Computed values

1. LaRhIr2Ga4 in R-3m, No. 166: r2SCAN meta-GGA electrons per atom (filled shells, La 5d) 2.1, band centre from the Fermi level (filled shells, La 5d) -2.12 eV, electrons per atom (filled shells, La 4f) 0.1, band centre from the Fermi level (filled shells, La 4f) -1.54 eV, electrons per atom (filled shells, Rh 4d) 8.4, band centre from the Fermi level (filled shells, Rh 4d) -2.90 eV
2. Cd2AuGaTe4 in I-42m, No. 121: r2SCAN+rVV10 electrons per atom (filled shells, Ga 4p) 1.9, electrons per atom (filled shells, Te 5s) 1.8, band centre from the valence band top (filled shells, Te 5s) -11.48 eV, electrons per atom (filled shells, Te 5p) 4.7, band centre from the valence band top (filled shells, Te 5p) -2.80 eV
3. SrNbV2O8 in P-3m1: r2SCAN+U electrons per atom (filled shells, Nb 4d) 2.6, band centre from the Fermi level (filled shells, Nb 4d) -6.39 eV, electrons per atom (filled shells, V 3d) 3.0, band centre from the Fermi level (filled shells, V 3d) -5.82 eV, electrons per atom (filled shells, O 2p) 4.9, band centre from the Fermi level (filled shells, O 2p) -5.20 eV
4. LaMgAu4Sn2 in R-3m, No. 166: r2SCAN meta-GGA electrons per atom (filled shells, La 5d) 2.3, band centre from the Fermi level (filled shells, La 5d) -2.65 eV, electrons per atom (filled shells, La 4f) 0.2, band centre from the Fermi level (filled shells, La 4f) -2.13 eV, electrons per atom (filled shells, Au 5d) 9.7, band centre from the Fermi level (filled shells, Au 5d) -4.98 eV
5. Pd(PO4)(OH) in P-1, No. 2: r2SCAN meta-GGA electrons per atom (filled shells, Pd 4d) 7.9, band centre from the valence band top (filled shells, Pd 4d) -3.88 eV, electrons per atom (filled shells, H 1s) 0.3, band centre from the valence band top (filled shells, H 1s) -6.59 eV, electrons per atom (filled shells, P 3p) 1.0, band centre from the valence band top (filled shells, P 3p) -5.43 eV
6. Sr2AmSbO6 in P21/c: r2SCAN meta-GGA electrons per atom (filled shells, Sb 5p) 1.1, band centre from the valence band top (filled shells, Sb 5p) -6.33 eV, electrons per atom (filled shells, O 2p) 5.1, band centre from the valence band top (filled shells, O 2p) -4.06 eV
7. NiAu5Ga4 in C2/m, No. 12: r2SCAN meta-GGA electrons per atom (filled shells, Ni 3d) 8.9, band centre from the Fermi level (filled shells, Ni 3d) -2.19 eV, electrons per atom (filled shells, Au 5d) 9.6, band centre from the Fermi level (filled shells, Au 5d) -4.80 eV, electrons per atom (filled shells, Ga 4s) 1.3, band centre from the Fermi level (filled shells, Ga 4s) -6.50 eV
8. RbPtOsO6 in Imma, No. 74: r2SCAN meta-GGA electrons per atom (filled shells, O 2p) 4.8, band centre from the Fermi level (filled shells, O 2p) -3.94 eV
9. HfFe4P12 in Im-3, No. 204: r2SCAN meta-GGA electrons per atom (filled shells, Hf 5d) 2.9, band centre from the Fermi level (filled shells, Hf 5d) -4.49 eV, electrons per atom (filled shells, Fe 3d) 7.1, band centre from the Fermi level (filled shells, Fe 3d) -2.30 eV, electrons per atom (filled shells, P 3p) 3.4, band centre from the Fermi level (filled shells, P 3p) -4.75 eV
10. PbBi4Te7 in P-3m1, No. 164: r2SCAN+rVV10 electrons per atom (filled shells, Te 5s) 1.9, band centre from the valence band top (filled shells, Te 5s) -10.78 eV, electrons per atom (filled shells, Te 5p) 4.4, band centre from the valence band top (filled shells, Te 5p) -2.27 eV
11. ZrTiCSb in P-3m1: r2SCAN meta-GGA electrons per atom (filled shells, Zr 4d) 3.0, electrons per atom (filled shells, Ti 3d) 2.9, band centre from the Fermi level (filled shells, Ti 3d) -2.36 eV, electrons per atom (filled shells, C 2p) 3.3, band centre from the Fermi level (filled shells, C 2p) -3.42 eV, electrons per atom (filled shells, Sb 5s) 1.6
12. La8Sn3Te4S in R-3m, No. 166: r2SCAN+rVV10 electrons per atom (filled shells, La 5d) 2.0, band centre from the Fermi level (filled shells, La 5d) -2.54 eV, electrons per atom (filled shells, La 4f) 0.1, band centre from the Fermi level (filled shells, La 4f) -1.86 eV, electrons per atom (filled shells, Sn 5s) 1.3, band centre from the Fermi level (filled shells, Sn 5s) -6.84 eV